| Formula | Functional | Segregation energy ΔE_seg vs. bulk [eV] |
|---|---|---|
| P for Ge in the film (site 4, with 4 Ti, 1 Ge and 2 Si as neighbours) at a contact of amorphous Ti0.62(Si,Ge)0.38 on Si0.5Ge0.5, sample 1 | PET-MAD (a learned potential, unrelaxed) | -0.58 |